LaNi2Si (R-3m), (10-14) surface plane | DFT (r2SCAN) (remark: on (10−14), with the saddle 0.73 eV below the gas) | r2SCAN activation energy for H2O dissociation from the gas phase: 0.00 eV
HfCuSiAs (P4/nmm), (112) surface plane | DFT (r2SCAN) (remark: on (112), with the saddle 0.59 eV below the gas) | r2SCAN activation energy for H2O dissociation from the gas phase: 0.00 eV
Zr3N2 (R-3c), (01-12) surface plane | DFT (r2SCAN) (remark: on (01−12), with the saddle 0.78 eV below the gas) | r2SCAN activation energy for H2O dissociation from the gas phase: 0.00 eV
V4GaC2 (Cmcm), (130) surface plane | DFT (r2SCAN) (remark: on (130), with the saddle 0.42 eV below the gas) | r2SCAN activation energy for H2O dissociation from the gas phase: 0.00 eV
anti-rutile Ti2N, (210) surface plane | DFT (r2SCAN) (remark: on (210), with the saddle 1.19 eV below the gas) | r2SCAN activation energy for H2O dissociation from the gas phase: 0.00 eV
ScGaO3 (P6_3cm), (11-20) surface plane | DFT (r2SCAN) (remark: on (11−20), with the saddle 0.61 eV below the gas) | r2SCAN activation energy for H2O dissociation from the gas phase: 0.00 eV
Sm2Cu2Tl (P4/mbm), (201) surface | DFT (r2SCAN) (remark: on (201)) | r2SCAN activation energy for H2O dissociation from the gas phase: 0.00 eV
ScZrN2 (R-3m), (10-14) surface plane | DFT (r2SCAN) (remark: on (10−14), with the saddle 0.51 eV below the gas) | r2SCAN activation energy for H2O dissociation from the gas phase: 0.00 eV
ThGe2 (Cmmm), (130) surface plane | DFT (r2SCAN) (remark: on (130), with the saddle 0.72 eV below the gas) | r2SCAN activation energy for H2O dissociation from the gas phase: 0.00 eV
Ti2SiC (P63/mmc), (10-10) surface | DFT (r2SCAN) (remark: on (10−10), with the saddle 0.51 eV below the gas) | r2SCAN activation energy for H2O dissociation from the gas phase: 0.00 eV
La3Pt4In7 (C2/m), (001) surface plane | DFT (r2SCAN) (remark: on (001), with the saddle 0.84 eV below the gas) | r2SCAN activation energy for H2O dissociation from the gas phase: 0.00 eV
Cu2Au (Cmcm), (131) surface plane | DFT (r2SCAN) (remark: on (131), O next to Cu, H to Au and Cu) | r2SCAN activation energy for H2O dissociation from the gas phase: 0.64 eV | activation barrier Ea for H2O(ads) dissociation calculated with the r2SCAN functional: 1.01 eV | r2SCAN TS energy for H2O dissociation relative to the gas-phase molecule and clean surface: 0.643 eV | E_ads(dissociated H2O, adjacent fragments, r2SCAN): 0.02 eV
UTaC2 (R-3m), (10-14) surface plane | the study of a molecule's splitting in DFT (r2SCAN, on a path from the gas that only a learned potential relaxed) (remark: on (10−14)) | r2SCAN activation energy for H2O dissociation from the gas phase: 0.00 eV
Nb3Si2 (P4/mbm), (211) surface plane | DFT (r2SCAN) (remark: on (211), with the saddle 0.75 eV below the gas) | r2SCAN activation energy for H2O dissociation from the gas phase: 0.00 eV
HfCo3Si2 (C2/m), (100) surface plane | DFT (r2SCAN) (remark: on the second side of (100), with the saddle 0.65 eV below the gas) | r2SCAN activation energy for H2O dissociation from the gas phase: 0.00 eV
Nb4CrSi3 (I4/mcm), (321) surface plane | DFT (r2SCAN) (remark: on (321), with the saddle 0.82 eV below the gas) | r2SCAN activation energy for H2O dissociation from the gas phase: 0.00 eV